1. Cs<sub>5</sub>CuO<sub>2</sub>Te [P4/mmm]: WC calculated smallest direct gap 0.804 eV
2. Y<sub>2</sub>Ag<sub>2</sub>HfZrS<sub>8</sub> [C2/m]: DFT-HSE06 volume 23.6 Å³/atom
3. LiCdI<sub>3</sub> [C2/m], +0.8% uniaxial strain along [100]: r2SCAN+D3(BJ) volume 37.0 Å³/atom
4. Ti<sub>2</sub>Tl<sub>3</sub> [Fdd2], +3.6% shear strain between [001] and [010]: DFT-r2SCAN (remark: doubtful) longest distance from Tl to its first shell of neighbours 3.455 Å
5. ZrCoPtAl [F-43m], on the lattice of TiCoPtAl: PBEsol+DMFT largest lasting moment of a d shell in the paramagnet 0.944 μB, largest instantaneous moment of a d shell 1.549 μB, mass enhancement of the quasiparticles 2.710
6. D03 Cu<sub>3</sub>Al: DFT-r2SCAN density of states within about 0.2 eV of the Fermi level 0.254 states/eV per atom, mean Fermi velocity 12.30 10⁵ m/s
7. SrCaCu<sub>2</sub>As<sub>2</sub> [P-3m1], +1.5% uniaxial strain along [0001]: rMS-RPBEl calculated band gap 0.00 eV
8. Hf<sub>2</sub>Sn [P6<sub>3</sub>/mmc]: DFT-HSE06 (remark: without LO-TO splitting) highest zone-center phonon frequency 181 cm-1